Pt(acac) adsorbed on Si-terminated PtSi(011) (axes b < a < c), acac: acetylacetonate by r2SCAN+rVV10//rev-vdW-DF2 (remark: the same calculation in rev-vdW-DF2 missed its lab check) → formation energy taking Pt(s), CH4(g), H2O(g) and H2(g) as the reference states 3.74 eV
a single Ru adatom on bare β-Mo2N(001), unreacted with the surface by RPBE (remark: the same calculation in r2SCAN+rVV10 missed its lab check; rests on an intact structure that is metastable against reacting with the surface) → adatom binding energy E_b, free-atom reference (positive = bound) 4.50 eV
clean (110) facet of W, tetrakis(dimethylamido)hafnium adsorbed on a full inhibitor layer of HCOOH (bound by HCOOH → CHO2* + ½ H2; 7.4 per nm²), less one molecule per cell,, 1.48 nm² periodic slab model by rev-vdW-DF2//r2SCAN+rVV10 (remark: not checked against measurements; a better pose may have been missed) → ΔE_ads for the molecularly adsorbed state (negative = stable) -0.74 eV
EtOH adsorbed on α-cristobalite SiO2(101) with 4.9 Si-CH3 per nm², coverage 0.61 per nm², intact by rev-vdW-DF2//r2SCAN+rVV10 (remark: not checked against measurements) → E_ad (negative values indicate attraction to the surface) -0.38 eV
amorphous InGaZnO4 surface with 6.9 OH groups per square nanometer, reaction O-H* + AlMe2(OiPr) → O-AlMe(OiPr)* + CH4 (first ligand exchange), computational cell spanning 1.16 nm^2 by r2SCAN+rVV10 (remark: one patch of a glass that a learned potential made) → d(Al–O) of the new bond in the product 1.78 Å
Rh(CH3C(O)CHC(CH2)O)(CO)2 adsorbed on Rh(211) by RPBE//rev-vdW-DF2 (remark: the same calculation in rev-vdW-DF2 missed its lab check) → formation energy taking Rh(s), CH4(g), H2O(g) and H2(g) as the reference states 9.18 eV
GaAs (F-43m) with Mg on 3.7% of the Ga sites (8.1×10²⁰ cm⁻³), periodic array of neutral dopants, at the undoped r2SCAN lattice, no spin-orbit coupling by r²SCAN (remark: not checked against measurements) → Fermi level depth below the valence band maximum (undoped host, rigid-band approximation, same hole concentration) 0.251 eV, rigid-band DOS at E_F of the host at the same p-type carrier concentration 5.1e+21 per eV per cm³
cleavage of hydrogen from surface-bound MoO(OH)Br2, with MoO2Br2 and H both staying adsorbed, on tetragonal MoSi2(112) terminated by silicon by RPBE//rev-vdW-DF2 (remark: the surface itself rearranges; the saddle is mainly another motion than the bond's breaking; further bonds break past the saddle) → activation energy from the adsorbed reactant 1.12 eV
an As dangling bond (backed by one As, one Ga and one In) near the interface of Al2O3 on As-terminated In0.5Ga0.5As(001), 1.3 Å into the In0.5Ga0.5As from interface 1, the upper As-terminated (001) face of In0.5Ga0.5As against Al2O3, total charge 0, reaction: As-H + HF → As-F + H2 by r2SCAN + harmonic transition-state theory (remark: one path at one site in one model; an end point may not be fully relaxed; more than one step, with one saddle converged; only H's modes are counted, with one too many at the saddle; no tunnelling; not checked against measurements) → hydrogen/deuterium rate ratio of the back reaction at 125 °C 1.0, hydrogen/deuterium rate ratio of the back reaction at 400 °C 1.0
chromium-doped wurtzite AlN (16.7% of cation sites), σ = 0, single SQS configuration, Al40Cr8N48 by r²SCAN (remark: the gap is narrow, which makes responses unsure) → basal-plane static dielectric constant at fixed strain 11.68, static relative permittivity ε_r along c at constant strain 13.26
boron nitride (BN) in No. 216, phosphorus at an interstitial site (P(i)), charge state +1, free-carrier scattering neglected, defect concentration 1 × 10²⁰ cm⁻³ by PBEsol (partly with r2SCAN force constants) + T-matrix and Boltzmann transport (remark: the same calculation in r2SCAN missed its lab check on dopants that give free carriers; the defect's scattering is probably a little low) → LTC at room temperature with a 20 nm boundary MFP 49.7 W m⁻¹ K⁻¹, LTC at room temperature with a 100 nm boundary MFP 102 W m⁻¹ K⁻¹, LTC at room temperature with a 1000 nm boundary MFP 152 W m⁻¹ K⁻¹
single-atom O adsorbate on the Mo(111) facet by rev-vdW-DF2 (remark: this method missed its lab check) → formation energy relative to H2O(g) and H2(g) -1.33 eV
the aqueous cleavage of the B-O bond of [BF2(OH)-OH]⁻ by HF, 3 further explicit waters, etchant at 1 mol/L, dissociative path by r2SCAN-D4/SMD//B3LYP-D4 (remark: this method missed its lab check; the change with temperature is unreliable; rough, as its top isn't a saddle) → log10 of the pseudo-first-order Eyring rate constant per bond in s⁻¹ at 80 °C and 1 mol/L etchant 3.7
self-diffusion of Ti along the hcp-Ti (10-12)/[1-210] symmetric tilt GB by RPBE (remark: the same calculation in r2SCAN missed its lab check; not relaxed in its magnetic state) → E_m of the Ti vacancy along [1-210] 0.50 eV, E_m of the Ti vacancy along [10-1-1] 0.65 eV
AlCl3* on Al/Ni-terminated NiAl(110) precovered with 12.8 Al*/nm², periodic surface cell of 0.94 square nanometres by optB88-vdW//rev-vdW-DF2 (remark: the same calculation in rev-vdW-DF2 missed its lab check on clean surfaces) → adsorption energy, with more negative values meaning stronger binding -1.72 eV, weakening of adsorption relative to the clean surface (positive if weaker) 0.01 eV
In2O3 with an amorphous structure, In atom (bonded to 6 O; 2.35 Å from the defect) at an O vacancy (charge +2; the missing O was bonded to 4 In; nearest metals In at 2.0 Å, In at 2.4 Å, In at 2.5 Å, In at 2.7 Å and In at 3.2 Å) by HSE06 on r2SCAN geometries (remark: such values missed their lab check, which had only other elements; a learned potential made the glass; includes a lasting rearrangement of the glass) → QCC C_Q for In-115 306 MHz
oxygen-deficient ferroelectric o-phase Hf0.25Zr0.75O2 (Pca2_1), uncompensated, O-site vacancy fraction 4.69%, σ = 0, single SQS configuration, Zr24Hf8O61 by r2SCAN+rVV10 → average Bader charge per Hf atom 2.71 e, average Bader charge per Zr atom 2.54 e, average Bader charge per O atom -1.36 e
the gas-phase dissociative electron attachment e⁻ + CF3OCH3 → CH3OCF2 + F⁻, parent molecule: methyl trifluoromethyl ether by ωB97M-V//ωB97X-D3(BJ) (remark: not checked against measurements) → 0 K thermochemical limit for the reaction 2.17 eV
m-hafnium oxide, oxygen vacancy (V(O)), 4-coordinate O site, mean O–Hf bond length 2.20 Å, spin-only moments 1 μB (charge +1) and 0 μB (charge 0), charge +1 in a higher-lying local minimum by DD-r2SCAN → ΔQ (+1/0) 2.91 amu^½ Å, ΔR_max between charge states +1 and 0 0.10 Å
Σ3 (111)[1-10] symmetric tilt CSL boundary in CsCl-type RhAl with Al substituted by Ni, solute on the most highly compressed Al site, 0.61 nm² of boundary per solute atom by r²SCAN (remark: not checked against measurements) → bulk-to-segregation-site energy difference for the solute, substitutional in bulk RhAl as reference (negative = exothermic segregation) 0.10 eV
wurtzite GaN with Mg on 8.33% of the cation sites and O on 8.33% of the anion sites, stress-free, one quasi-random Ga44Mg4N44O4 cell, single domain by HSE06 (remark: the same calculation in r2SCAN+rVV10 missed its lab check) → piezoelectric coefficient d33 3.2 pm/V, piezoelectric coefficient d31 -1.6 pm/V, piezoelectric coefficient d15 -3.3 pm/V, effective d33,f of a film clamped by its substrate, along c 2.32 pm/V
SrPdGa3 in Cmcm, r2SCAN structure, axes c < a < b by HSE06 → areal ballistic conductance for transport normal to the (111) plane 0.353 ×10¹⁵ S/m²
amorphous Ga-Zn mixed oxide with a molar Ga-to-Zn ratio of 1:5, Zn atom (bonded to 4 O; 2.49 Å from the defect) at interstitial H (charge +1; as a hydroxyl; nearest metals Zn at 2.4 Å, Zn at 2.5 Å, Zn at 2.5 Å, Zn at 2.6 Å and Zn at 2.6 Å) by r²SCAN (remark: not checked against measurements; a learned potential made the glass; without the cell's charged background, about 0.2 eV higher per unit of positive charge; with the core hole its sign may differ) → initial-state Zn 1s binding energy relative to the average for zinc in the defect-free film -0.06 eV, initial-state ΔBE(Zn 1s) vs. the same atom without the defect 0.20 eV
wurtzite Al0.75Sc0.25N with La on 8.33% of the cation sites, (0001) film at 0% biaxial strain, one quasi-random Al32Sc12La4N48 cell, single domain by r²SCAN (remark: the same calculation in r2SCAN+rVV10 missed its lab check) → d33,f (clamped film, out-of-plane) 9.45 pm/V
monoclinic P21/c HfO2 with 6.25% cation-site Yb doping and 1.56% of O sites vacant for charge compensation, σ = 0, single SQS configuration, Hf30Yb2O63 by r²SCAN (remark: not checked against measurements; 4f levels left out) → theoretical band gap E_g (counting any defect levels) 4.08 eV
Cu vacancy in the (311) surface of fcc Cu, bulk-terminated surface by RPBE + transition-state theory with r2SCAN vibrations (remark: the same calculation in r2SCAN missed its lab check on pure metals' adatoms) → log10[D_d (cm²/s)] across [0-11] at T = 300 °C -7.4, log₁₀(δD_s,⊥ / cm³ s⁻¹) at 100 °C, perpendicular to [0-11] -22.2, log₁₀(δD_s,⊥ / cm³ s⁻¹) at 300 °C, perpendicular to [0-11] -17.4, log₁₀(δD_s,⊥ / cm³ s⁻¹) at 400 °C, perpendicular to [0-11] -16.0
clean (0001) facet of Ru, bis(ethylcyclopentadienyl)ruthenium adsorbed on a full inhibitor layer of isopropanol (bound by iPrOH → C3H7O* + ½ H2; 3.8 per nm²), less one molecule per cell,, 1.57 nm² periodic slab model by rev-vdW-DF2//r2SCAN+rVV10 (remark: not checked against measurements) → ΔE_ads for the molecularly adsorbed state (negative = stable) -0.49 eV
silicon (Si), phosphorus on a lattice site (P(Si)) by HSE06 (remark: a further charge may be stable; this method missed its lab check) → max. stable charge state q 1 e, lowest stable charge state 0.00 e
Ir(111) slab with a single As-for-Ir substitution at 2.2 Å depth by rev-vdW-DF2 (remark: this method missed its lab check on pure metals) → ΔE_sub (As from AsH3(g) − 3/2 H2(g), Ir to Ir(s)) 0.42 eV, segregation energy relative to the equivalent site 4.4 Å below the surface (negative if this site is favored) -0.32 eV
the reaction SiHCl2* → SiCl2* + H* on Si-terminated MnP-type RhSi(011) (axes b < a < c) by rev-vdW-DF2 → stretched Si-H bond length in the TS geometry (bond breaking) 2.40 Å, rigid-slab imaginary frequency at the first-order saddle point, given as a positive number 375 1/cm, q_ads(TS), net Bader charge 0.20 e, ZPE correction to the forward barrier -0.07 eV
gas-phase dissociative ionization e⁻ + SiH(OMe)2 → Si(OMe)2 + H⁺ + 2 e⁻ by B2GP-PLYP-D3(BJ)//ωB97X-D3(BJ) (remark: not checked against measurements) → 0 K thermochemical limit for the reaction 15.27 eV
polar o-phase of ZrO2 (Pca2₁), (101) growth plane, +3% biaxial strain by LDA (remark: not checked against measurements) → mean static dielectric constant at fixed strain 29.6, out-of-plane static relative permittivity of the film, strain-clamped 27.1, mean optical dielectric constant 5.50, static dielectric constant for E ∥ a (long axis), clamped cell 22.6, static dielectric constant along b at fixed strain 33.4, κ along the polar axis c (static, fixed strain) 32.8